Lithium hopping between interstitial positions in zinc-blende Si0.5Ge0.5 (an ordered alloy, path: the lowest for long-range travel, charge +1) was studied in hybrid DFT (HSE06) (remark: a rival form or path lies close; not checked against measurements), where its migration volume (positive if pressure raises the barrier) equals 2.9 Å³, its slope of the migration barrier with tensile biaxial strain in the (001) plane equals -20 meV/%, its slope of the migration barrier with tensile strain under uniaxial stress along [110] (minimum over orientations) equals -20 meV/% and its slope of the migration barrier with tensile strain under uniaxial stress along [110] (maximum over orientations) equals 1 meV/%.
Within ωB97M-V//r2SCAN+rVV10, HCOOH adsorbed on methylated amorphous SiO2 as a model for SiOCH, with 2.8 Si–CH3 nm⁻² and 1.4 OH nm⁻² (1.45 nm² surface unit cell) (remark: not checked against measurements; one patch of a glass that a learned potential made; the slab may have a lower form) is found to have a molecular adsorption energy (negative if bound) of -0.77 eV.